DFT results

formula, case, theory, remark, result
bare bixbyite In2O3(111), "C atom (in C2H5S; bonded to 3 H and C) of reacted EtSH (split into C2H5S (on In) and H (on O)), coverage 0.56 per nm²", r2SCAN+rVV10, other products may be lower, bond length C-H 1.09 Å; bond length C-C 1.52 Å; height above the adsorbate-free surface's top heavy atom 2.9 Å
α-cristobalite SiO2 (101) with a trimethylsiloxy grafting density of 2.4 nm⁻² and a surface OH density of 2.4 nm⁻², "C atom (bonded to 2 H, C and Al; C-C 1.53 Å, C-Al 1.97 Å; one of 2 alike) of intact adsorbed AlEt3, adsorbate coverage of 0.61 per nm²", r2SCAN+rVV10, one of several forms of this termination, bond length C-H 1.10 Å; height above the adsorbate-free surface's top heavy atom -0.6 Å
"hydroxylated monoclinic ZrO2(-111), with 4.5 bridging OH per nm²", "C atom (in C9H24HfN3; bonded to 3 H and C; one of 3 alike) of the adsorbed product of the step O-H* + Hf(NEtMe)4 → O-Hf(NEtMe)3* + HNEtMe, coverage 0.75 per nm²", r2SCAN+rVV10, the product may have lower forms, bond length C-H 1.09 Å; bond length C-C 1.53 Å; height above the adsorbate-free surface's top heavy atom 4.4 Å
hydrogen-passivated Si(100)-2×1 surface with a single H on every dimer atom, "C atom (in C3H6O2; bonded to 2 H and 2 C) of reacted EtCOOH (inserted into a surface Si-Si bond), adsorbate coverage of 0.85 per nm²", r2SCAN+rVV10, other products may be lower, bond length C-H 1.09 Å; bond length C-C 1.53 Å; height above the adsorbate-free surface's top heavy atom 2.8 Å
clean TiN(100) slab, "C atom (bonded to 3 H and C) of intact adsorbed Si(nPr)Cl3, adsorbate coverage of 0.86 per nm²", r2SCAN+rVV10, "at best metastable, as a reacted form is lower; a bond of the surface opens", bond length C-H 1.09 Å; bond length C-C 1.52 Å; height above the adsorbate-free surface's top heavy atom 3.8 Å
clean NiAl(110) slab, "C atom (bonded to 3 H and C; one of 4 alike) of intact adsorbed SiH3(NiPr2), adsorbate coverage of 1.08 per nm²", r2SCAN+rVV10, "partly dissociated, with a bond stretched by over 18%", bond length C-H 1.09 Å; bond length C-C 1.52 Å; height above the adsorbate-free surface's top heavy atom 3.4 Å
(2×2)-O_fcc/Ir(111) at θ_O = 0.25, "C atom (bonded to H and 2 C; C-C 1.38 to 1.48 Å) of intact adsorbed MgCp2, adsorbate coverage of 0.98 per nm²", r2SCAN+rVV10, "partly dissociated, with a bond stretched by over 18%", bond length C-H 1.08 Å; height above the adsorbate-free surface's top heavy atom 1.8 Å
clean RuAl(110) slab, "C atom (in C11H22HfN3; bonded to H and 2 C, and to Ru of the surface; one of 2 alike) of reacted HfCp(NMe2)3 (split into C11H22HfN3 (on Al and Ru) and H (on Ru)), adsorbate coverage of 1.00 per nm²", r2SCAN+rVV10, other products may be lower, bond length C-H 1.09 Å; shortest bond length C-C 1.41 Å; longest bond length C-C 1.46 Å; bond length C-Ru (to the surface) 2.38 Å; height above the adsorbate-free surface's top heavy atom 2.2 Å
adsorbate-free Mo (110) facet, "C atom (bonded to H, O and 2 C) of intact adsorbed iPrOH, adsorbate coverage of 0.89 per nm²", r2SCAN+rVV10, -, bond length C-H 1.10 Å; bond length C-O 1.49 Å; bond length C-C 1.51 Å; height above the adsorbate-free surface's top heavy atom 3.1 Å
adsorbate-free Ru (0001) facet, "C atom (bonded to H, O and C, and to 2 Ru of the surface) of intact adsorbed butanal, adsorbate coverage of 0.99 per nm²", r2SCAN+rVV10, -, bond length C-H 1.21 Å; bond length C-O 1.35 Å; bond length C-C 1.52 Å; shortest bond length C-Ru (to the surface) 2.16 Å; longest bond length C-Ru (to the surface) 2.26 Å; height above the adsorbate-free surface's top heavy atom 1.8 Å
"clean NiSi(010) (Pnma setting, b the shortest axis)", "C atom (in C2H5; bonded to 2 H and C, and to Si of the surface; one of 2 alike) of reacted GaEt3 (split into C2H5Ga (on Ni) and 2 × C2H5 (on Si)), adsorbate coverage of 0.89 per nm²", r2SCAN+rVV10, "the thin slab distorts; the surface is metastable, as it has a lower form; other products may be lower", bond length C-H 1.10 Å; bond length C-C 1.53 Å; bond length C-Si (to the surface) 1.91 Å; height above the adsorbate-free surface's top heavy atom 2.0 Å
"bare, unpassivated (0001) surface of the α polymorph of Al2O3", "C atom (bonded to 3 H and N; one of 4 alike) of intact adsorbed SiMe2(NMe2)2, adsorbate coverage of 0.73 per nm²", r2SCAN+rVV10, "at best metastable, as a reacted form is lower", bond length C-H 1.09 Å; bond length C-N 1.49 Å; height above the adsorbate-free surface's top heavy atom 2.6 Å
adsorbate-free Co (0001) facet, "C atom (bonded to H, O and 2 C) of intact adsorbed iPrOH, adsorbate coverage of 1.19 per nm²", r2SCAN+rVV10, -, bond length C-H 1.10 Å; bond length C-O 1.46 Å; bond length C-C 1.51 Å; height above the adsorbate-free surface's top heavy atom 3.1 Å
pristine β-Si3N4(0001), "C atom (in CH3O; bonded to 3 H and O) of reacted MeOH (split into CH3O (on Si) and H (on N)), adsorbate coverage of 0.67 per nm²", r2SCAN+rVV10, "the surface is metastable, as it has a lower form; other products may be lower", bond length C-H 1.09 Å; bond length C-O 1.42 Å; height above the adsorbate-free surface's top heavy atom 2.0 Å
"gaseous (1,3-cyclohexadiene)(methylcyclopentadienyl)iridium (Ir(MeCp)(chd))", "C atom (bonded to 3 H and C), isolated molecule", r2SCAN+rVV10, -, bond length C-H 1.09 Å; bond length C-C 1.49 Å
clean monoclinic HfO2(-111) surface, "C atom (bonded to H and 2 C; one of 3 alike) of intact adsorbed pyridine, adsorbate coverage of 0.76 per nm²", r2SCAN+rVV10, -, bond length C-H 1.08 Å; shortest bond length C-C 1.38 Å; longest bond length C-C 1.39 Å; height above the adsorbate-free surface's top heavy atom 3.1 Å
pristine β-Ga2O3(010), "C atom (in C2H3O2; bonded to 3 H and C) of reacted acetic acid (split into C2H3O2 (on Ga) and H (on O)), adsorbate coverage of 0.73 per nm²", r2SCAN+rVV10, "the surface is metastable, as it has a lower form; other products may be lower", bond length C-H 1.09 Å; bond length C-C 1.49 Å; height above the adsorbate-free surface's top heavy atom 3.6 Å
pristine C54 TiSi2(001), "C atom (bonded to H, 2 C and Mg, and to Ti of the surface) of intact adsorbed MgCp2, adsorbate coverage of 0.64 per nm²", r2SCAN+rVV10, "the thin slab distorts; the surface is metastable, as it has a lower form; partly dissociated, with a bond stretched by over 18%", bond length C-H 1.10 Å; bond length C-C 1.43 Å; bond length C-Mg 2.52 Å; bond length C-Ti (to the surface) 2.49 Å; height above the adsorbate-free surface's top heavy atom 2.5 Å
clean AlN(10-10) slab, "C atom (bonded to 3 H and C; one of 2 alike) of intact adsorbed iPrOH, adsorbate coverage of 1.08 per nm²", r2SCAN+rVV10, "at best metastable, as a reacted form is lower", bond length C-H 1.09 Å; bond length C-C 1.51 Å; height above the adsorbate-free surface's top heavy atom 3.0 Å
adsorbate-free (111) surface of CoSi2 with Si/Co/Si as its top three atomic layers, "C atom (in CH3Zn; bonded to 3 H and Zn) of reacted ZnMe2 (split into CH3Zn (on Co) and CH3 (on Si)), adsorbate coverage of 0.91 per nm²", r2SCAN+rVV10, other products may be lower, bond length C-H 1.09 Å; bond length C-Zn 1.93 Å; height above the adsorbate-free surface's top heavy atom 3.7 Å
gaseous triethylarsine (AsEt3), "C atom (bonded to 3 H and C; one of 3 alike), isolated-molecule calculation", r2SCAN+rVV10, -, bond length C-H 1.09 Å; bond length C-C 1.52 Å
"hydroxylated rutile SnO2(110), with 4.7 terminal OH and 4.7 bridging OH per nm²", "C atom (in C3H9Si; bonded to 3 H and Si; one of 3 alike) of the adsorbed product of the step O-H* + SiMe3(NMe2) → O-SiMe3* + HNMe2, adsorbate coverage of 0.78 per nm²", r2SCAN+rVV10, the product may have lower forms, bond length C-H 1.09 Å; bond length C-Si 1.87 Å; height above the adsorbate-free surface's top heavy atom 2.4 Å
adsorbate-free W (110) facet, "C atom (in C6H15NSi; bonded to H, N and 2 C; one of 2 alike) of reacted SiH3(NiPr2) (split into C6H16NSi (on W) and H (on W)), adsorbate coverage of 0.88 per nm²", r2SCAN+rVV10, other products may be lower, bond length C-H 1.09 Å; bond length C-N 1.51 Å; shortest bond length C-C 1.53 Å; longest bond length C-C 1.54 Å; height above the adsorbate-free surface's top heavy atom 3.0 Å
bare GaN(10-10), "C atom (in C5H7O2; bonded to H and 2 C) of reacted acetylacetone (enol) (split into C5H7O2 (on Ga) and H (on N)), coverage 1.01 per nm²", r2SCAN+rVV10, other products may be lower, bond length C-H 1.08 Å; shortest bond length C-C 1.39 Å; longest bond length C-C 1.41 Å; height above the adsorbate-free surface's top heavy atom 2.8 Å
amorphous InGaZnO4 with 6.9 OH per nm², "C atom (in C6H15O3Si; bonded to 2 H, O and C; C-O 1.44 Å, C-C 1.52 Å) of the adsorbed product of the step O-H* + Si(OEt)4 → O-Si(OEt)3* + EtOH, coverage 0.86 per nm²", r2SCAN+rVV10, "one small patch, and a learned potential made the glass; the surface is metastable, as it has a lower form; the product may have lower forms", bond length C-H 1.09 Å; height above the adsorbate-free surface's top heavy atom 1.3 Å
gaseous triisopropoxoaluminium (Al(OiPr)3), "C atom (bonded to H, O and 2 C; one of 3 alike), isolated molecule", r2SCAN+rVV10, -, bond length C-H 1.10 Å; bond length C-O 1.42 Å; bond length C-C 1.52 Å
gaseous tris(methylcyclopentadienyl)yttrium (Y(MeCp)3), "C atom (bonded to H, 2 C and Y; C-C 1.41 to 1.42 Å, C-Y 2.65 Å; one of 6 alike), isolated molecule", r2SCAN+rVV10, -, bond length C-H 1.08 Å
gaseous hexane, "C atom (bonded to 3 H and C; one of 2 alike), isolated-molecule calculation", r2SCAN+rVV10, -, bond length C-H 1.09 Å; bond length C-C 1.52 Å
gaseous trimethyl(methylcyclopentadienyl)platinum (Pt(MeCp)Me3), "C atom (bonded to H, 2 C and Pt; C-C 1.43 Å, C-Pt 2.33 Å; one of 2 alike), isolated molecule", r2SCAN+rVV10, -, bond length C-H 1.08 Å
gaseous diisopropylamine (HNiPr2), "C atom (bonded to H, N and 2 C; one of 2 alike), isolated-molecule calculation", r2SCAN+rVV10, -, bond length C-H 1.10 Å; bond length C-N 1.46 Å; bond length C-C 1.52 Å